Calculated properties

Formula; Space group; Case; Functional; Remark; Result
gas-phase dissociative ionization e⁻ + Ta(NtBu)(NEtMe) → Ta(NtBu)⁺ + NEtMe + 2 e⁻; -; -; PBE0-D3(BJ)//ωB97X-D3(BJ); "not checked against measurements; a ground state's spin is unsure"; thermodynamic threshold energy at 0 K 10.42 eV
monoclinic indium gallium zinc oxide; P2/m, monoclinic; pair made of a native O interstitial and the H interstitial, Ga and Zn ordered in rows, charge -1, C1 but nearly Cs symmetry, local vibrational mode: the 2nd highest of 4 found about its light atoms, a bend or wag of H across its bond to O; r²SCAN; the defect has a further local mode, which wasn't calculated; "harmonic vibrational frequency 831 cm⁻¹; harmonic vibrational frequency with ¹⁸O substituted for ¹⁶O at the defect O atom 825 cm⁻¹; harmonic wavenumber after ¹⁶O → ¹⁸O isotope substitution at an O site 2.36 Å from the defect O atom 829 cm⁻¹"
In4AsP3; P-43m; F on P's site, an ordered alloy; HSE06; -; "most positive thermodynamically stable charge state 2 e; lower limit of the stable charge states 0.00 e"
Al(CH3)2Cl adsorbed on the W (110) facet; -; -; r²SCAN+rVV10//rev-vdW-DF2; "the same calculation in rev-vdW-DF2 missed its lab check; some starts fell apart, so it may be short-lived"; "binding energy to the surface (negative if bound) -2.39 eV; formation energy w.r.t. Al(s) + CH4(g) + HCl(g) + H2(g) -2.17 eV"
pristine m-WO3(001); -; ordered monolayer of the amine C18H39N (R-NH2 → RNH2*, R = octadecyl); r²SCAN+rVV10 on rev-vdW-DF2 geometries; this kind of calculation missed its lab check; grafting density that minimizes the energy per molecule (candidates 1.84 and 3.69) 3.69 molecules/nm²
α-cristobalite SiO2(101) at a single-silanol coverage of 4.9 groups/nm²; -; "etch step (*O)3ZrF + HCl(g) → (*O)2ZrClF···*OH (HCl adding across the Zr-O back bond; Zr in place of the reacting Si atom), 1.63 nm² cell"; transition-state theory on rev-vdW-DF2//r²SCAN+rVV10; "r2SCAN+rVV10 missed its lab check on barriers; a lower adsorbed state, with the proton already passed, may exist"; "log base 10 of the per-second reaction rate constant of the adsorbed species at 25 °C 8.9; log base 10 of the per-second reaction rate constant of the adsorbed species at 250 °C 10.2; log base 10 of the per-second reaction rate constant of the adsorbed species at 600 °C 10.9"
the reaction CHCOH* → CCOH* + H* on Rh(211); -; -; optB88-vdW//rev-vdW-DF2; the same calculation in rev-vdW-DF2 missed its lab check; "Ea from the adsorbed reactant 0.43 eV; transition-state energy relative to the gas-phase reactant -3.23 eV"
substitutional fluorine impurity (F_O) in an amorphous oxide of In and Ga in the atomic ratio 1:2; -; charge +1, as a fluoride ion, with F bonded to Ga at 1.87 Å, Ga at 1.92 Å; r²SCAN; a learned potential made the glass; "highest harmonic wavenumber of the defect with the host atoms frozen 518 cm⁻¹; QTAIM charge of that F atom -0.78 e"